Computed values

Q: What does PBE0-D3(BJ)//ωB97X-D3(BJ) give for the gas-phase ion-pair formation e⁻ + Zn(NMe2)2 → Zn(NMe2)⁻ + NMe2⁺ (rearranged) + e⁻ (remark: not checked against measurements)?
A: The thermochemical threshold Eth(0 K) is 7.35 eV.

Task: estimate the PBE0-D3(BJ)//ωB97X-D3(BJ) result for the gas-phase dissociative electron attachment e⁻ + SbMe2(OiPr) → SbMe(OiPr)⁻ + CH3 (remark: not checked against measurements).
Answer: thermochemical threshold Eth(0 K) 1.50 eV